## zinc-blende BePo in F-43m, temperature: 300
derived from AMSET without the carriers' screening of phonons (r²SCAN's bands fitted to HSE06's, with spin-orbit coupling), and from the phonons' Boltzmann equation (r²SCAN) results
dimensionless figure of merit at 600 K, optimised over electron concentration, with the phonon thermal conductivity scaled from 300 K: 0.090

## Ag2CuTaTe4 in P-42m, temperature: 300
derived from AMSET without the carriers' screening of phonons (r²SCAN's bands fitted to HSE06's, with spin-orbit coupling), and from the phonons' Boltzmann equation (r²SCAN) results
dimensionless figure of merit at 600 K, optimised over electron concentration, with the phonon thermal conductivity scaled from 300 K: 0.67

## Ba1 Cu2 Ge1 Te4 in P3₁21, temperature: 300
derived from AMSET without the carriers' screening of phonons (r²SCAN's bands fitted to HSE06's, with spin-orbit coupling), and from the phonons' Boltzmann equation (r²SCAN+rVV10) results
dimensionless figure of merit at 600 K, optimised over electron concentration, with the phonon thermal conductivity scaled from 300 K: 0.88

## thallium indium disulfide-III, temperature: 300
derived from AMSET without the carriers' screening of phonons (r²SCAN's bands fitted to HSE06's, with spin-orbit coupling), and from the phonons' Boltzmann equation (r²SCAN) results
dimensionless figure of merit at 600 K, optimised over electron concentration, with the phonon thermal conductivity scaled from 300 K: 0.42